DFT results

Calculations on V$_2$GaO$_4$ (vanadium gallium oxide) (space group Fd$\bar{3}$m, no. 227) (-1% biaxial strain in the (110) plane) with LDA yield a volume of 9.6 Å3/atom.

With revPBE, we obtain for Pb$_3$ZrTi$_2$O$_9$ (lead zirconium titanium oxide) (space group Pm, no. 6) (+1.5% biaxial strain in the (001) plane) (remark: doubtful) an effective mass of electrons of 1.02 m_0.

Calculations on cubic barium metaplumbate with SCAN (remark: doubtful) yield a near-Fermi-level density of states (DOS, window half-width ≈ 0.2 eV) of 0.101 states/eV per atom.

With PBE, we obtain for Li2NbBiO6 (space group R-3) an effective mass of electrons of 0.67 m_0.